| compound | space group | system | theory | defect formation energy [eV] |
|---|---|---|---|---|
| rhombohedral BiMo6Se8 | #148 | neutral Se monovacancy (V_Se) (3-fold site), 30-atom cell, μi = μi(pure element) | GGA-PBEsol | 2.85 |